crystal & symmetry & case & functional & formation energy E_f [eV] \\
\hline
Ca2MgPAs & No. 36 & neutral As vacancy, 30-atom supercell, referenced to the pure elements & MACE-MPA-0 (machine-learned potential) & 3.39 \\